First-principles data

r²SCAN with a full core hole run on amorphous InGaO_x (In/Ga = 1/2), O atom (of a hydroxyl; neighbours Ga at 1.86 Å (which has 4 O), Ga at 1.88 Å (5 O); H at 0.994 Å; 0.99 Å from the defect) at interstitial H (charge +1; as a hydroxyl; nearest metals Ga at 2.5 Å, Ga at 2.6 Å, Ga at 2.8 Å, Ga at 2.9 Å and In at 3.1 Å) (remark: such values missed their lab check; a learned potential made the glass; includes a lasting rearrangement of the glass) finished: shift of the onset of the O K-edge absorption (relative to the same atom without the defect) = 1.70 eV, shift of the centroid of the O K-edge absorption (relative to the same atom without the defect) = 1.43 eV
r²SCAN with a full core hole run on amorphous InGaZnO4 (cooled at 3 K/ps), O atom (neighbours Ga at 1.91 Å (which has 5 O), In at 2.07 Å (5 O), In at 2.12 Å (5 O); 2.42 Å from the defect) at an O vacancy (charge +2; the missing O was bonded to 3 In and 1 Zn; nearest metals In at 2.2 Å, In at 2.3 Å, In at 2.6 Å, Zn at 2.7 Å and Ga at 3.1 Å) (remark: such values missed their lab check; a learned potential made the glass) finished: shift of the onset of the O K-edge absorption (relative to the same atom without the defect) = -0.21 eV, shift of the centroid of the O K-edge absorption (relative to the same atom without the defect) = -0.22 eV
r²SCAN with a full core hole run on amorphous GaZnO_x (Ga/Zn = 2/1), O atom (neighbours Ga at 1.84 Å (which has 5 O), Ga at 1.86 Å (4 O), Ga at 1.96 Å (3 O); 2.85 Å from the defect) at an O vacancy (charge 0; the missing O was bonded to 3 Ga; nearest metals Ga at 1.5 Å, Ga at 1.9 Å, Ga at 2.2 Å, Ga at 3.1 Å and Zn at 3.4 Å) (remark: such values missed their lab check; a learned potential made the glass; includes a lasting rearrangement of the glass) finished: shift of the onset of the O K-edge absorption (relative to the same atom without the defect) = -0.82 eV, shift of the centroid of the O K-edge absorption (relative to the same atom without the defect) = -0.07 eV
r²SCAN with half a core hole run on amorphous In-Ga-Zn oxide (In:Ga:Zn = 3:2:1), O atom (neighbours Ga at 1.89 Å (which has 4 O), In at 2.22 Å (6 O), Zn at 2.25 Å (5 O), In at 2.46 Å (6 O), In at 2.54 Å (4 O); 3.01 Å from the defect) at an O vacancy (charge 0; the missing O was bonded to 1 In, 1 Ga and 1 Zn; nearest metals In at 1.8 Å, Ga at 2.5 Å, Zn at 2.6 Å, Zn at 2.7 Å and In at 3.3 Å) (remark: such values missed their lab check; a learned potential made the glass; it may ionize in a larger cell) finished: shift of the onset of the O K-edge absorption (relative to the same atom without the defect) = -0.63 eV, shift of the centroid of the O K-edge absorption (relative to the same atom without the defect) = -0.13 eV
r²SCAN with a full core hole run on amorphous indium gallium zinc oxide with an atomic ratio of In:Ga:Zn = 2:3:1, O atom (neighbours Ga at 1.90 Å (which has 5 O), In at 2.16 Å (5 O), In at 2.17 Å (6 O); 3.92 Å from the defect) at an O vacancy (charge 0; the missing O was bonded to 1 In and 2 Ga; nearest metals Ga at 1.4 Å, Ga at 1.7 Å, In at 2.3 Å, Ga at 3.5 Å and Zn at 3.6 Å) (remark: such values missed their lab check; a learned potential made the glass) finished: shift of the onset of the O K-edge absorption (relative to the same atom without the defect) = -0.43 eV, shift of the centroid of the O K-edge absorption (relative to the same atom without the defect) = -0.09 eV